Simulation summary

rutile TiO2 (space group P42/mnm), Hf on Ti's site, with the pure elements as reservoirs / rev-vdW-DF2 with HSE06 band edges (remark: not checked against measurements) / E_form (EF at midgap) -0.82 eV / defect charge state q (EF at midgap) 0.00 e